When Zr6MnSn2 (P-62m, hexagonal) is calculated with PBEsol+DMFT, the maximum long-time d-shell magnetic moment in the paramagnetic phase is 0.455 Bohr magnetons, the largest instantaneous d-electron local moment is 2.055 Bohr magnetons and the ratio of the quasiparticle effective mass to the band mass is 1.093.